Simulation summary

| Compound | System | Functional | Remark | Activation barrier from the separately adsorbed reactants [eV] |
|---|---|---|---|---|
| step from cyclo[CCCH2CH2CH(O)CHCH2CH2]* and O* (initial state) to cyclo[CCCH2CH2CCH(O)CH2CH2]* and OH* (final state) on the Ir(211) facet | - | r²SCAN+rVV10//rev-vdW-DF2 | the same calculation in rev-vdW-DF2 missed its lab check; a lower path, on which other bonds change too, may exist; a much lower path may exist | 2.57 |
| the reaction Ru(chd)(CO)3* + O* → Ru(CO)3* + cyclo[CH(O)CH2CH2CHCHCH]* on Ru(0001) precovered with 7.5 O per nm² | 1.59 nm² cell, chd: 1,3-cyclohexadiene | optB88-vdW//rev-vdW-DF2 | the same calculation in rev-vdW-DF2 missed its lab check on clean surfaces' barriers; the barrier may be too high, as the path starts above the reactants' lowest state; only an estimate, as no saddle converged | 3.19 |